Computed values

Hf5S4 (space group I4/m); HSE06; atomic volume 19.6 Å3/atom